* Dy1 Ga3 Ni2 [P6/mmm]: GGA-PBE mean atomic volume 15.8 Å^3/atom